Simulation summary

DFT (LDA) run on BaCu2GeS4 (space group I222) finished: ΔHf = -0.87 eV per atom
WC run on Ba4SrMgN2Bi2 (space group Cmmm) (remark: doubtful: it includes the strain energy of another functional's geometry) finished: ΔHf = -0.83 eV per atom
MS2 run on Ga2AlAs2Bi (space group P3m1) (remark: doubtful: it includes the strain energy of another functional's geometry) finished: ΔHf = -0.19 eV per atom
DFT-PBEsol run on Pd6AuCu2Sn3 (space group Pmmm) finished: ΔHf = -0.39 eV per atom